Compound; Symmetry; Functional; Result; lab value
Zr3Hf3C2P2; Cm, no. 8; r2SCAN; "density 9.140 g/cm³; mean distance to the nearest neighbour 2.354 Å; lattice constant a 10.97 Å; lattice constant b 3.444 Å; lattice constant c 8.611 Å; β of the conventional cell 90.02 °"; -
RuPd8; I4/mmm; r2SCAN; density 11.70 g/cm³; -
Fe3Pd2Pt2Ni2; Cm; r2SCAN; "density 12.32 g/cm³; mean distance to the nearest neighbour 2.582 Å; lattice constant a 8.275 Å; lattice constant b 3.823 Å; lattice constant c 7.915 Å; β of the conventional cell 107.1 °"; -
HgCdMg2SeTe3; Pm, no. 6; r2SCAN; "density 5.219 g/cm³; mean distance to the nearest neighbour 2.716 Å; lattice constant a 7.403 Å; lattice constant b 4.531 Å; lattice constant c 7.811 Å; β of the conventional cell 90.19 °"; -
Cd2Zn3S4Se; P1, no. 1; HSE06; "density 4.610 g/cm³; mean distance to the nearest neighbour 2.402 Å; lattice constant a 5.670 Å; lattice constant b 6.904 Å; lattice constant c 6.931 Å; mean distance from Cd to its 4 nearest neighbours 2.555 Å"; -
Mn4SiGe3; R3, no. 146; PBEsol; "density 7.965 g/cm³; mean distance to the nearest neighbour 2.327 Å; mean distance from Si to its 13 nearest neighbours 2.632 Å; mean distance from Ge to its 13 nearest neighbours 2.644 Å"; -
HgIn2PbBr4; C2/m; r2SCAN; "density 5.933 g/cm³; mean distance to the nearest neighbour 3.090 Å; lattice constant a 13.58 Å; lattice constant b 4.516 Å; lattice constant c 9.501 Å; β of the conventional cell 113.1 °"; -
NbTaS4; P2/m, no. 10; r2SCAN+D3(BJ); "density 5.619 g/cm³; mean distance to the nearest neighbour 2.463 Å; mean distance from Ta to its 6 nearest neighbours 2.461 Å; mean distance from Nb to its 6 nearest neighbours 2.476 Å"; -
TiRuIr2O8; Imm2; r2SCAN; "density 8.664 g/cm³; mean distance to the nearest neighbour 1.953 Å; lattice constant a 6.383 Å; lattice constant b 6.425 Å; lattice constant c 6.181 Å; mean distance from Ru to its 6 nearest neighbours 1.969 Å"; -
FeRuCoNi; Fmmm; PBEsol; "density 10.16 g/cm³; mean distance to the nearest neighbour 2.483 Å; lattice constant a 4.987 Å; lattice constant b 7.189 Å; lattice constant c 10.01 Å; mean distance from Ru to its 12 nearest neighbours 2.516 Å"; -
Ta2TiNb12; I4/m; r2SCAN; "density 9.407 g/cm³; mean distance to the nearest neighbour 2.826 Å; lattice constant a 7.370 Å; lattice constant c 9.909 Å; mean distance from Ti to its 14 nearest neighbours 3.044 Å; mean distance from Ta to its 14 nearest neighbours 3.050 Å"; -
W2Si3Ge; Amm2, no. 38; r2SCAN; "density 10.30 g/cm³; mean distance to the nearest neighbour 2.600 Å; lattice constant a 4.211 Å; lattice constant b 3.243 Å; lattice constant c 12.39 Å; mean distance from Si to its 10 nearest neighbours 2.658 Å"; -
Ag2FeSc3; Cmmm, no. 65; r2SCAN; "density 6.179 g/cm³; mean distance to the nearest neighbour 2.768 Å; lattice constant a 4.641 Å; lattice constant b 13.82 Å; lattice constant c 6.813 Å; mean distance from Fe to its 8 nearest neighbours 2.755 Å"; -
Ga2CaB2O7; R-3c, no. 167; r2SCAN; "density 3.137 g/cm³; mean distance to the nearest neighbour 1.551 Å; lattice constant a 4.887 Å; lattice constant c 48.08 Å; mean distance from Ga to its 4 nearest neighbours 1.838 Å"; -
A15 GaNb3; Pm-3n, no. 223; r2SCAN; "density 8.414 g/cm³; mean distance to the nearest neighbour 2.657 Å; lattice constant a 5.162 Å; mean distance from Ga to its 12 nearest neighbours 2.886 Å"; a = 5.171 Å (A15)
SnZn4Sc3Si; P-6, no. 174; r2SCAN; "density 5.674 g/cm³; mean distance to the nearest neighbour 2.643 Å; lattice constant a 6.630 Å; lattice constant c 4.175 Å; mean distance from Si to its 9 nearest neighbours 2.713 Å; mean distance from Sn to its 9 nearest neighbours 2.851 Å"; -